First-principles data

W$_2$Si$_2$N$_5$ [P3m1]; PBE; density: 8.19 g/cm³; cohesive energy: 6.52 eV/atom; states at Fermi level: 0.14 per eV per atom
RbAgScF$_6$ (rubidium silver scandium fluoride) [Imma]; r²SCAN+rVV10; density: 3.82 g/cm³; energy above competing phases: 82 meV/atom; cohesive energy: 4.51 eV/atom
BeB2C2 [Pmmn]; PBE; density: 2.32 g/cm³; energy above competing phases: 23 meV/atom; cohesive energy: 6.49 eV/atom
ordered Rb$_{1.5}$Li$_{1.5}$Sb [R$\bar{3}$m]; r²SCAN+rVV10; density: 3.03 g/cm³; energy above competing phases: 42 meV/atom; cohesive energy: 2.22 eV/atom
Hg$_3$SnSe$_2$F$_6$ [P$\bar{3}$m1]; r²SCAN+rVV10; density: 6.95 g/cm³; cohesive energy: 3.06 eV/atom
Hf$_2$OsB$_2$ (hafnium osmium boride) [P4/mbm], ISPIN = 1; PBE; density: 14.62 g/cm³; cohesive energy: 7.55 eV/atom; states at Fermi level: 0.31 per eV per atom
NaSr$_2$LaSe$_4$ (sodium strontium lanthanum selenide) [Cmmm]; r²SCAN; density: 4.52 g/cm³; energy above competing phases: 3 meV/atom; cohesive energy: 4.54 eV/atom
MnO [Amm2]; r²SCAN+U; density: 4.54 g/cm³; energy above competing phases: 55 meV/atom [measured: MnO (manganosite, Fm-3m): density 5.36 g/cm³]
zinc-blende cadmium(II) telluride [F$\bar{4}$3m]; r²SCAN+D3; density: 5.75 g/cm³ [measured: density 5.87 g/cm³ (zincblende)]
Sc$_2$Zr$_3$N$_6$ (scandium zirconium nitride) [C2/m]; r²SCAN; density: 5.28 g/cm³; cohesive energy: 6.79 eV/atom
ordered Cs$_{0.25}$Rb$_{0.75}$Cl [R$\bar{3}$m]; r²SCAN+rVV10; density: 3.01 g/cm³; energy above competing phases: 16 meV/atom; cohesive energy: 3.35 eV/atom
CsK2RuO4 [P-1]; r²SCAN; density: 4.15 g/cm³; cohesive energy: 3.98 eV/atom
intermetallic LuNiGa [P$\bar{6}$2m]; r²SCAN; density: 10.08 g/cm³; energy above competing phases: 24 meV/atom; cohesive energy: 4.59 eV/atom; states at Fermi level: 0.68 per eV per atom
Hf$_2$CuBr (hafnium copper bromide) [P4/nmm]; PBE; density: 9.64 g/cm³; energy above competing phases: 218 meV/atom; cohesive energy: 4.77 eV/atom; states at Fermi level: 0.90 per eV per atom
Cs2Cd3Te4 [Ibam]; r²SCAN; density: 5.21 g/cm³; cohesive energy: 2.41 eV/atom [measured: Cs2Cd3Te4 (phase not stated): density 5.54 g/cm³]
FeF$_2$ (iron difluoride) [Pbca]; PBE; density: 4.47 g/cm³; energy above competing phases: 96 meV/atom; cohesive energy: 4.27 eV/atom [measured: FeF2 (P42/mnm): cohesive energy 4.29 eV per atom (heats of formation); FeF2 (rutile, P42/mnm): density 4.28 g/cm³]